First-principles data

According to RPBE, substitutional Si_Ti at the coincidence-site interface of C54-structure TiSi2(001) with TiN(111) terminated by N (a single antisite atom per 1.38 nm², 7:19 in-plane cell ratio, misoriented by 4.2°, TiN strained -3.1%/-3.6%, shortest axis taken as a and longest as c) (remark: the same calculation in r2SCAN missed its lab check; an idealized interface, with no sites tried inside the TiN; may depend strongly on the coverage; the fracture surfaces are metastable; the host has moments that may be an artifact; the conductor would break within itself first) has a Rice-Wang change in the work of separation per antisite atom (negative if embrittling) (antisite atom on the TiSi2 fracture surface) of -2.00 eV.